{"compound": "LaNiSnH2", "space_group": "P63/mmc", "system": "+1.5% uniaxial strain along [0001]", "method": "PBE", "density of states within about 0.2 eV of the Fermi level [states/eV per atom]": 0.392, "energy relative to the unstrained cell [meV/atom]": 0.975, "uniaxial stress, positive in tension [GPa]": 1.266}